compound & space group & functional & remark & result \\
\hline
CdHgSTe & P3m1, No. 156 & Stillinger-Weber (force field) & - & Voigt–Reuss–Hill shear modulus 21.07 GPa; Young's modulus (Voigt–Reuss–Hill average) 55.12 GPa; stiffness matrix element C11 70.67 GPa; stiffness matrix element C12 31.49 GPa; stiffness matrix element C13 34.74 GPa; stiffness matrix element C33 91.51 GPa \\
Sc$_{3}$Ga$_{2}$Al$_{3}$P$_{8}$ & Cmm2, No. 35 & PBEsol & doubtful & hole eff. mass (directional harmonic avg.) 1.192 m_e \\